DFT results

Crystal	System	Theory	Remark	Result
Ta(CH3)2(NH2)Cl2* → Ta(CH3)2(NH)Cl2* + H* on the N-terminated ε-TaN(10-11) surface	-	harmonic transition-state theory on r2SCAN+rVV10//rev-vdW-DF2	the same calculation in rev-vdW-DF2 missed its lab check on barriers; a reactant or product has no intact minimum	log10 k_f(200 °C) in s⁻¹ 2.9; log10 k_f(300 °C) in s⁻¹ 4.9; log10 k_f(400 °C) in s⁻¹ 6.4
unsupported (111) nanosheet comprising 6 cationic layers of orthorhombic Pca21-ZrO2	polar axis c, 1×2 cell, with 2 × (OH⁻ added on the positive face and H⁺ added on the negative face) per 92 Å² cell	r2SCAN+rVV10	not checked against measurements; sensitive to the arrangement of H	vacuum level (VL) offset of the +P face with respect to the −P face 0.26 eV; IE shift vs. bare film (from bulk E_v, avg. of both faces) -0.86 eV
gas-phase dissociation SiCpMe2⁻ → SiCpMe + CH3⁻	-	ωB97M-V//ωB97X-D3(BJ)	not checked against measurements	ΔE_diss(0 K) 3.29 eV
gas-phase ion-pair formation e⁻ + GaCl2(dmae) → GaCl(dmae)⁺ + Cl⁻ + e⁻	dmae: 2-dimethylaminoethoxo	r2SCAN-D4//ωB97X-D3(BJ)	not checked against measurements	reaction threshold energy from thermochemistry at 0 K 7.09 eV
bare (110) face of tungsten	reaction [S]* + MoF6 → F* + [S]MoF5* at a full inhibitor layer of butanethiol (bound by BuSH → C4H9* + S* + ½ H2; 2.7 per nm²), 1.48 nm² cell, gas at 10 Pa	transition-state theory on optB88-vdW//r2SCAN+rVV10	not checked against measurements; from a constrained structure, not a true saddle; with estimated vibrations	log10 of the rate constant from the adsorbed state in s⁻¹ at 400 °C 2.9
SiH2Cl(ads) on TiSi2(021) (C49 structure, Si termination, a < c < b)	-	rev-vdW-DF2	this method missed its lab check	reaction energy to form it from the gases SiH4, HCl and H2 -1.74 eV
sphalerite-structure AlN:Lu (25 at.% of cations)	stress-free, one quasi-random Al36Lu12N48 cell	HSE06 on r2SCAN+rVV10 geometries	not checked against measurements	energy referenced to the wurtzite polymorph 112.8 meV per formula unit
gaseous VCl3(NMe2)⁺	cation of: trichloro(dimethylamido)vanadium	ωB97M-V//ωB97X-D3(BJ)	-	ground-state 2S + 1 value 1
3-layer-thick WS2 film with an AbA–CaC–AcA stacking pattern	sites lettered from the bottom, anions in capitals	r2SCAN+rVV10	not checked against measurements	CBM weight on layer 2 from the bottom 52 %; CBM weight on layer 3 from the bottom 33 %
pre-reaction adduct of MoOF4 with the OSiH2OSiH2OSiH2 ring en route to MoO(OSiH2OSiH2OSiH2F)F3 in the gas phase	singlet; second reactant: a molecular model of a siloxane ring of three Si; surface modeled: silica	ωB97X-D3(BJ)	-	S − ΣS(free reactants) at 298 K, 1 bar -160.1 J/(mol K); overall charge on the first reactant's atoms by Hirshfeld (stockholder) partitioning -0.03 e
zinc-blende GeSi	interstitial carbon (C_i), an ordered alloy, charge -1, spin 1/2, about Cs symmetry, nucleus: C with 2 Si at 1.78 Å and 1 Ge at 1.88 Å, part of the defect, 1.88 Å from the atom with the most spin	r2SCAN on HSE06 geometries	rough, as it's sensitive to the k-mesh; in a test radical the isotropic part was over 25% off the all-electron value	¹³C Fermi contact term a 7.90 MHz; ¹³C anisotropic hyperfine parameter b (A∥ = a + 2b) 2.36 MHz
gas-phase reaction Hf(NiPr2)(OMe)3 → HfH(OMe)3 + iPrN=CMe2	-	r2SCAN-D4//PBE0-D3(BJ)	not checked against measurements; the saddle lies below the separated products	single-step barrier height in enthalpy at 298 K 152.1 kJ mol⁻¹
layered hexagonal Al0.75Sc0.25N doped with 16.7 cat% Y, held flat	clamped to the wurtzite phase's (0001) plane at -2% biaxial strain, one quasi-random Al28Sc12Y8N48 cell	HSE06 on r2SCAN+rVV10 geometries	not checked against measurements	relative energy (wurtzite film = 0) 355.2 meV per formula unit
decomposition of adsorbed CCCCC to adsorbed CCC and adsorbed C2 on the Mo(321) surface	-	harmonic transition-state theory on optB88-vdW//rev-vdW-DF2	the same calculation in rev-vdW-DF2 missed its lab check on barriers	log10 k_f(200 °C) in s⁻¹ 7.4; log10 k_f(300 °C) in s⁻¹ 8.4; log10 k_f(400 °C) in s⁻¹ 9.2; log10 of the reverse rate constant in s⁻¹ at 300 °C, per site at unit coverages 2.6
reaction 2 Co(iPr-dad)2(g) + 9 AlH3(N(CH3)3)(g) → Co2Al9(s) + 9 N(CH3)3(g) + 12 C2H4(g) + 8 HCN(g) + 35/2 H2(g)	iPr-dad: 1,4-diisopropyl-1,4-diazabutadiene	rev-vdW-DF2	this method missed its lab check, putting depositions too far uphill	electronic contribution to the reaction energy 18.38 eV; reaction free energy ΔG(T = 200 °C, p_i = 1 bar for each gas) -8.82 eV; reaction free energy ΔG(T = 300 °C, p_i = 1 bar for each gas) -13.84 eV; reaction free energy ΔG(T = 400 °C, p_i = 1 bar for each gas) -18.86 eV
the gas-phase reaction SiH3(NsBu2) + NH3 → SiH2(NH2)(NsBu2) + H2	-	PBE0-D3(BJ)	not checked against measurements; the barrier from the reactants' complex may be much higher	Δ‡H (one step, 298 K, from separated reactants) 136.3 kJ mol⁻¹; entropy change from separated reactants to the transition state of one step (298 K, 1 bar) -165 J/(mol K)